DFT results

Q: What does r²SCAN+rVV10 give for orthorhombic antipolar ZrO2 (space group No. 61, Pbca) containing strontium on 6.25% and molybdenum on 6.25% of its cation sites (unstressed, disorder represented by a single Zr28Sr2Mo2O64 quasirandom cell)?
A: The ECN of O is 3.2 and the average bond length of O is 2.130 Å.

Q: What does r²SCAN+rVV10 give for La/P co-doped orthorhombic Pbcn HfO2 with 3.12% La and 3.12% P on the cation sites (unstressed, disorder represented by a single Hf30LaPO64 quasirandom cell)?
A: The ECN of O is 2.7 and the average bond length of O is 2.043 Å.

Task: estimate the r²SCAN+rVV10 result for Hf0.75Zr0.25O2:Mg (Pca2₁, 6.25% cation-site substitution, 3.12% of O sites vacant for charge balance) (unstressed, disorder represented by a single Hf23Zr7Mg2O62 quasirandom cell).
Answer: ECN of O 3.4 and average bond length of O 2.125 Å

Q: What does r²SCAN+rVV10 give for Pca2₁ HfO2 with Ba on 3.12% and Mo on 3.12% of the cation sites (unstressed, disorder represented by a single Hf30BaMoO64 quasirandom cell)?
A: The ECN of O is 3.3 and the average bond length of O is 2.121 Å.

Task: estimate the r²SCAN+rVV10 result for antipolar orthorhombic Pbca Hf0.5Zr0.5O2 with a thulium cation fraction of 18.8% and a compensating oxygen-vacancy concentration of 4.69% of O sites (unstressed, disorder represented by a single Hf13Zr13Tm6O61 quasirandom cell) (remark: a more distorted form of the stress-free antipolar phase is lower).
Answer: ECN of O 3.4 and average bond length of O 2.152 Å

Task: estimate the r²SCAN+rVV10 result for layered hexagonal Zn0.67Mg0.33O, held flat, with Sc substituted on 4.17% of cation sites and 2.08% of cation sites left vacant for charge compensation (unstressed, disorder represented by a single Zn29Mg16Sc2O48 quasirandom cell).
Answer: ECN of O 4.6 and average bond length of O 2.034 Å

Task: estimate the r²SCAN+rVV10 result for zinc blende Zn0.67Mg0.33O with La on 12.5% of the cation sites and compensating vacancies on 6.25% of the cation sites (stress-free, one quasi-random Zn23Mg16La6O48 cell).
Answer: ECN of O 3.4 and average bond length of O 1.983 Å

Q: What does r²SCAN+rVV10 give for nonpolar orthorhombic Pbcn Hf0.5Zr0.5O2 co-doped with 3.12% La on the cation sublattice and 1.56% F on the anion sublattice (unstressed, disorder represented by a single Zr16Hf15LaO63F quasirandom cell)?
A: The ECN of O is 2.9, the average bond length of O is 2.091 Å, the ECN of F is 2.6 and the average bond length of F is 2.235 Å.

Task: estimate the r²SCAN+rVV10 result for zb-Zn0.67Mg0.33O:Ce with Ce on 2.08% of cation sites and compensating cation vacancies on 2.08% (unstressed, disorder represented by a single Zn30Mg16CeO48 quasirandom cell).
Answer: ECN of O 3.9 and average bond length of O 1.969 Å

Task: estimate the r²SCAN+rVV10 result for Hf0.75Zr0.25O2:Sc (Pca2₁, 12.5% cation-site substitution, 3.12% of O sites vacant for charge balance) (unstressed, disorder represented by a single Hf21Zr7Sc4O62 quasirandom cell).
Answer: ECN of O 3.4 and average bond length of O 2.130 Å

Q: What does r²SCAN+rVV10 give for antipolar orthorhombic Pbca Hf0.5Zr0.5O2 with a lanthanum cation fraction of 12.5% and a compensating oxygen-vacancy concentration of 3.12% of O sites (in-plane cell vectors of the polar phase's (111) plane scaled by 0% biaxial strain, own orientation of lowest energy, one special quasi-random Hf14Zr14La4O62 cell)?
A: The ECN of O is 3.2 and the average bond length of O is 2.148 Å.